First-principles data

Cs2CuAuBr2Cl4 (I4/mmm) by r²SCAN+rVV10 → electron mass (in the ab plane) 0.25 m_e
RhPdLiO4 (Imma, no. 74) by r²SCAN → electron mass (along c) 0.50 m_e, electron mass (along b) 0.80 m_e, electron mass (along a) 0.96 m_e
antimony thiophosphate (SbPS4) (P21/m, no. 11) by r²SCAN+rVV10 → electron mass (at 10° from c) 0.37 m_e, electron mass (along b) 1.6 m_e, electron mass (at 10° from the normal to the bc plane) 2.0 m_e
imiterite (Ag2HgS2) (P21/c) by r²SCAN → electron mass (at 3° from c) 0.14 m_e, electron mass (along b) 0.19 m_e, electron mass (at 3° from the normal to the bc plane) 0.28 m_e
V4SrNa2O12 (P4/nbm, no. 125) by r²SCAN → electron mass (in the ab plane) 34 m_e
Sr2BaO3 (Immm, no. 71) by r²SCAN → electron mass (along a) 0.42 m_e, electron mass (along c) 0.49 m_e, electron mass (along b) 0.78 m_e
CsSbBr6 (C2/m) by r²SCAN+rVV10 → electron mass (at 19° from the normal to the ab plane) 0.33 m_e, electron mass (along b) 0.67 m_e, electron mass (at 19° from a) 0.74 m_e
C18H14N2 (P21) by r²SCAN+rVV10 → electron mass (at 3° from the normal to the ab plane) 4.2 m_e, electron mass (along b) 20 m_e
UCsOBr4 (C2/m, no. 12) by r²SCAN+rVV10 → electron mass (at 25° from [101]) 11 m_e, electron mass (along b) 14 m_e, electron mass (along [10−1]) 31 m_e
Cs4FeSbCl12 (P4/mmm) by r²SCAN+U+rVV10 → electron mass (in the ab plane) 1.3 m_e, electron mass (along c) 3.1 m_e
C10H24N2O2 (P21, no. 4) by r²SCAN+rVV10 → electron mass (along a) 1.4 m_e, electron mass (along b) 1.8 m_e, electron mass (normal to the ab plane) 15 m_e
AcRbGeO4 (P21/m, no. 11) by r²SCAN → electron mass (at 12° from the normal to the ab plane) 0.44 m_e, electron mass (across that direction) 0.43 m_e
TlTeF5 (Pnma) by r²SCAN+rVV10 → electron mass (along b) 0.75 m_e, electron mass (along c) 1.0 m_e, electron mass (along a) 18 m_e
C4H6FO6Tb (C2/m) by r²SCAN+rVV10 → electron mass (along b) 1.1 m_e, electron mass (at 9° from a) 1.6 m_e, electron mass (at 9° from the normal to the ab plane) 4.6 m_e
YAgS2O8 (R-3, no. 148) by r²SCAN → electron mass (in the ab plane) 0.67 m_e, electron mass (along c) 1.0 m_e
La2SiAt2 (P-3m1, no. 164) by r²SCAN+rVV10 → electron mass (in the ab plane) 0.29 m_e, electron mass (along c) 1.5 m_e
C17H10Br2O4S (P-1, no. 2) by r²SCAN+rVV10 → electron mass (at 7° from [10−1]) 4.0 m_e, electron mass (at 21° from [1−11]) 8.1 m_e, electron mass (at 24° from [111]) 21 m_e
Ba4SbTe2I (P2/m, no. 10) by r²SCAN+rVV10 → electron mass (along b) 0.28 m_e, electron mass (along [101]) 0.29 m_e, electron mass (along [10−1]) 1.5 m_e
ordered NaBr0.5Cl0.5O3 (P21, no. 4) by r²SCAN → electron mass (along b) 5.3 m_e, electron mass (at 16° from [10−1]) 6.1 m_e, electron mass (at 16° from [101]) 40 m_e
BaLa2CuO5 (I4/mcm) by r²SCAN → electron mass (in the ab plane) 26 m_e, electron mass (along c) 7.8 m_e
PaAgTlTe3 (Cmcm, no. 63) by r²SCAN+rVV10 → electron mass (along a) 2.5 m_e, electron mass (along b) 4.0 m_e, electron mass (along c) 9.6 m_e
AlMnKO4 (P2/m, no. 10) by r²SCAN+U → electron mass (along b) 1.1 m_e, electron mass (at 17° from the normal to the bc plane) 5.3 m_e, electron mass (at 17° from c) 12 m_e
NbCa3N3 (Cmcm, no. 63) by r²SCAN → electron mass (along c) 0.32 m_e, electron mass (along b) 1.2 m_e, electron mass (along a) 1.3 m_e
PtBrCl3 (Cc, no. 9) by r²SCAN+rVV10 → electron mass (at 18° from the normal to the ab plane) 1.8 m_e, electron mass (at 18° from a) 5.3 m_e, electron mass (along b) 8.0 m_e